According to PBEsol on HSE06 geometries, In_Hf-Ta_Hf in m-hafnium(IV) oxide (charge -1, spin 1/2, about C1 symmetry, nucleus: O with 1 Ta at 2.02 Å and 2 Hf at 2.07 to 2.12 Å, 2.02 Å from the atom with the most spin) has an isotropic ¹⁷O hyperfine coupling a of 3.20 MHz, an axial ¹⁷O hyperfine coupling b (A∥ = a + 2b) of -2.54 MHz, a quadrupole coupling eQVzz/h of ¹⁷O of -1.41 MHz and a net spin on the atom (in its Voronoi cell) of 0.028 electrons.
According to HSE06, Mn_Zr in monoclinic zirconium(IV) oxide (charge -2, spin 5/2, about C1 symmetry, nucleus: O with 2 Zr at 1.98 to 2.07 Å and 1 Mn at 2.12 Å, 2.12 Å from the atom with the most spin) has an isotropic ¹⁷O hyperfine coupling a of -7.39 MHz, an axial ¹⁷O hyperfine coupling b (A∥ = a + 2b) of -0.97 MHz, a quadrupole coupling eQVzz/h of ¹⁷O of -0.73 MHz, a field-gradient asymmetry η of 0.51, a net spin on the atom (in its Voronoi cell) of 0.046 electrons and a net s spin on the atom (in its PAW sphere) of 0.004 electrons.